Calculated properties

Within DFT (r2SCAN), MnFe4Pt3 [Pmm2] (on the lattice of MnFe4Ni3) (remark: doubtful) is found to have a density of states within about 0.2 eV of the Fermi energy of 0.699 states/eV per atom, a spin polarisation of the electronic states near the Fermi level of -19.71 % and a maximum local spin moment of 2.747 μB.
TaVMo [#74] (+3.6% shear strain between [010] and [001]) was studied in DFT (r2SCAN), where its density of states within about 0.2 eV of the Fermi energy equals 0.447 states/eV per atom, its strain energy equals 5.261 meV/atom and its shearing stress (τ) equals 2.953 GPa.
Within DFT (LDA), Cu6Se [#166] is found to have a density of states within about 0.2 eV of the Fermi energy of 0.238 states/eV per atom.
Within hybrid DFT (HSE06), Sn3Te4 [C2/m] is found to have a density of states within about 0.2 eV of the Fermi energy of 0.421 states/eV per atom.
Within vdW-DF, CaSr2PdO5 [#71] is found to have a density of states within about 0.2 eV of the Fermi energy of 0.240 states/eV per atom.
Within HSE03, B2 TiCo [#221] (remark: doubtful) is found to have a density of states within about 0.2 eV of the Fermi energy of 0.357 states/eV per atom, a spin polarisation of the electronic states near the Fermi level of 57.57 % and a maximum local spin moment of 1.694 μB.
Ta5Cr4Mo [#123] (on the lattice of Ta5W4Mo) was studied in hybrid DFT (HSE06), where its density of states within about 0.2 eV of the Fermi energy equals 0.957 states/eV per atom.
Within DFT-PBEsol, ScPd5Ge2 [#71] (on the lattice of YPd5Ge2) is found to have a density of states within about 0.2 eV of the Fermi energy of 0.482 states/eV per atom.
Within DFT (r2SCAN), TiNbCo3Al3 [#25] (remark: doubtful) is found to have a density of states within about 0.2 eV of the Fermi energy of 0.553 states/eV per atom, a spin polarisation of the electronic states near the Fermi level of 0.23 % and a maximum local spin moment of 1.618 μB.
W2AlC [#194] was studied in TM, where its density of states within about 0.2 eV of the Fermi energy equals 0.643 states/eV per atom.
Within WC, H-phase Ti2AlC (-2% uniaxial strain along [0001]) is found to have a density of states within about 0.2 eV of the Fermi energy of 0.337 states/eV per atom.
Within DFT (r2SCAN), PtCu5Al4 [P3m1] (remark: doubtful) is found to have a density of states within about 0.2 eV of the Fermi energy of 0.287 states/eV per atom.
Within AM05+U, NpF3 [#194] (remark: doubtful) is found to have a density of states within about 0.2 eV of the Fermi energy of 1.323 states/eV per atom and a spin polarisation of the electronic states near the Fermi level of 100 %.
Co4Cu3 [#139] (-2% uniaxial strain along [100]) was studied in DFT-PBEsol, where its density of states within about 0.2 eV of the Fermi energy equals 0.984 states/eV per atom, its spin polarisation of the electronic states near the Fermi level equals -63.83 %, its maximum local spin moment equals 1.530 μB, its strain energy equals 2.821 meV/atom and its uniaxial stress (tension positive) equals -3.930 GPa.
Within SOGGA11, Ta3PdAu2 [#123] (on the lattice of Ta3PdPt2) is found to have a density of states within about 0.2 eV of the Fermi energy of 0.602 states/eV per atom.
L11 PtCo [R-3m] was studied in WC, where its density of states within about 0.2 eV of the Fermi energy equals 1.067 states/eV per atom, its mean Fermi speed equals 3.922 10⁵ m/s, its spin polarisation of the electronic states near the Fermi level equals -64.50 % and its maximum local spin moment equals 1.901 μB. When PtCo (CuAuI type, P4/mmm) is measured, the ordered moment is 1.6 μB (for Co, atomically ordered).
Within DFT (r2SCAN), Sc2WMo [#99] is found to have a density of states within about 0.2 eV of the Fermi energy of 0.715 states/eV per atom and a mean Fermi speed of 3.411 10⁵ m/s.
Within DFT (r2SCAN), NbPt [#10] (+2.25% shear strain between [001] and [010]) is found to have a density of states within about 0.2 eV of the Fermi energy of 0.532 states/eV per atom, a strain energy of 2.364 meV/atom and a shearing stress (τ) of 2.064 GPa.
Ni2Co3Ru5 [#38] (Amm2 order with 40% unlike pairs) was studied in OFR2 (remark: doubtful: the average over energy may be far from the value at the Fermi level itself, and can even change the other way), where its density of states within about 0.2 eV of the Fermi energy equals 1.246 states/eV per atom.
Within DFT-PBEsol, SrMg2InGe [#107] is found to have a density of states within about 0.2 eV of the Fermi energy of 0.276 states/eV per atom.
CdAg3 [#221] was studied in hybrid DFT (HSE06), where its density of states within about 0.2 eV of the Fermi energy equals 0.222 states/eV per atom and its mean Fermi speed equals 16.17 10⁵ m/s.
Within DFT (LDA), Zr2TaTe6 [#12] is found to have a density of states within about 0.2 eV of the Fermi energy of 0.484 states/eV per atom.
MAX-phase Mo2GaC (+1.5% uniaxial strain along [11-20]) was studied in TM, where its density of states within about 0.2 eV of the Fermi energy equals 0.572 states/eV per atom, its strain energy equals 2.095 meV/atom and its uniaxial stress (tension positive) equals 3.184 GPa.
Sn2ReS3Se3 [#8] was studied in r2SCAN+rVV10, where its density of states within about 0.2 eV of the Fermi energy equals 0.165 states/eV per atom.
CoAgAl2 [#225] was studied in SCAN, where its density of states within about 0.2 eV of the Fermi energy equals 0.573 states/eV per atom and its mean Fermi speed equals 5.228 10⁵ m/s.
PuOs2Ge2 [I4/mmm] was studied in MGGAC, where its density of states within about 0.2 eV of the Fermi energy equals 0.649 states/eV per atom, its spin polarisation of the electronic states near the Fermi level equals 1.29 % and its maximum local spin moment equals 4.976 μB.
TaO2 [#164] was studied in rVV10, where its density of states within about 0.2 eV of the Fermi energy equals 0.747 states/eV per atom and its mean Fermi speed equals 2.975 10⁵ m/s.
Within DFT-PBEsol, B19 TiPt [Pmma] (+2% biaxial strain in the (100) plane, other dimensions held) is found to have a density of states within about 0.2 eV of the Fermi energy of 1.076 states/eV per atom, a mean Fermi speed of 3.033 10⁵ m/s, a strain energy of 16.45 meV/atom and a mean in-plane normal stress in the tension-positive convention of 8.560 GPa.
Within DFT-PBEsol, Sc2Ti2Ir3 [R-3m] (+3% uniaxial strain along [1-100]) is found to have a density of states within about 0.2 eV of the Fermi energy of 0.481 states/eV per atom, a strain energy of 8.015 meV/atom and a uniaxial stress (tension positive) of 5.085 GPa.
Within vdW-DF-C09, Li2CaGe [#225] is found to have a density of states within about 0.2 eV of the Fermi energy of 0.073 states/eV per atom, a Hill-averaged shear modulus GH of 34.74 GPa, a Hill-averaged Young's modulus of 81.65 GPa, an elastic constant C11 of 74.87 GPa, an elastic constant C12 of 25.37 GPa and an elastic constant C44 of 43.61 GPa.
SrYMg4Pt2 [#38] was studied in BEEF-vdW, where its density of states within about 0.2 eV of the Fermi energy equals 0.590 states/eV per atom.
Within r2SCAN+rVV10, Zr2Ni2Cu [C2/c] is found to have a density of states within about 0.2 eV of the Fermi energy of 0.786 states/eV per atom.